formula	space group	system	method	average DOS within approximately ±0.2 eV of the Fermi level [states/eV per atom]	average Fermi velocity [10⁵ m/s]	E_strained − E_unstrained [meV atom⁻¹]	uniaxial normal stress (compression negative) [GPa]
ZrNbCN	P4/mmm, tetragonal	-1.5% [001] uniaxial strain, lateral dimensions fixed	vdW-DF-cx	0.358	7.862	5.811	-11.02